Computed values

| compound | space group | system | theory | WF [eV] | experiment |
|---|---|---|---|---|---|
| triclinic VO₂(100) slab | #2 | d_slab = 13.8 Å | GGA-PBEsol | 4.53 | VO2 (P21/c): work function 4.81 eV |
| tetragonal RhIr₂(101) slab | #123 | d_slab = 10.5 Å | rev-vdW-DF2 | 5.19 | - |
| Cu₃Pd | - | thin film exposing the (100) face, roughly 7 Å in thickness, outermost Cu sites occupied by Zn | HSE06 hybrid DFT | 4.40 | - |
| YbNi | - | thin film exposing the (010) face, around 10 Å in thickness | HSE06 hybrid DFT | 3.25 | - |